According to DFT (PBEsol), Nb2RuVO8 (Immm, No. 71) (+2% biaxial strain in the (001) plane) (remark: doubtful) has a DOS within ~0.4 eV of E_F of 0.527 states/eV per atom, a degree of spin polarisation around E_F of 61.24 %, a highest spin moment of any atom of 1.228 μ_B, an energy relative to the unstrained structure of 14.81 meV per atom and an average in-plane stress (tensile positive) of 10.84 GPa.
According to DFT (PBEsol), TlFe2 (Cmmm, No. 65) (remark: not the ground state) has a formation energy of 0.6 eV atom⁻¹.
According to DFT (PBE), Co3Pd3GeSi2 (P-6, No. 174) (spins ferromagnetic) has a lattice constant a of 6.120 Å, a unit-cell parameter c of 3.625 Å, a calculated density of 8.825 g/cm³ and a mean nearest-neighbour distance of 2.386 Å.
At the DFT (PBEsol) level, HfTiSrBaO6 (I-4, No. 82) shows a lattice constant a of 5.681 Å, a unit-cell parameter c of 8.071 Å, a calculated density of 6.979 g/cm³, a mean nearest-neighbour distance of 2.130 Å, a shortest bond length from Ti to its first coordination sphere of 1.967 Å and a maximum distance from Ti to its first-shell neighbors of 1.970 Å.
According to GFN1-xTB (tight binding), columbium (Nb) (Fm-3m, No. 225) has an E − E_bcc of 158.5 meV per atom.
According to DFT (PBE), a 2D slab of ordered Cd0.5Hg0.5Br2 has an electron band mass of 0.47 m0.
At the PET-OMat-S (machine-learned potential) level, titanium orthosilicate (TiSiO4) (Cmmm, No. 65) (-0.8% biaxial strain in the (010) plane) (remark: without LO-TO splitting) shows an ω_max(Γ) of 843 cm⁻¹.
According to rev-vdW-DF2, ZnPbO2 (P4mm, No. 99) (remark: doubtful) has an electron band mass of 0.76 m0.